According to HISS, a near-interface V_As–Cl defect at Al2O3 on the cation-terminated In0.5Ga0.5As(001) surface (2.0 Å below interface 1 on the In0.5Ga0.5As side, top Al2O3/cation-terminated In0.5Ga0.5As(001) interface) (remark: one site in one model; one charge is only metastable; the same calculation in HSE06 missed its lab check) has a thermodynamic charge transition level ε(+2/+1) referenced to the In0.5Ga0.5As valence band maximum of 1.05 eV.